rock-salt tantalum carbide, ε_biax = -3.6% in the (111) plane, all other strains zero by DFT (PBEsol) => density of states within about 0.2 eV of the Fermi energy 0.283 states/eV per atom, average Fermi velocity 10.22 10⁵ m/s, strain energy Es 78.74 meV atom⁻¹, average in-plane stress (tensile positive) -34.72 GPa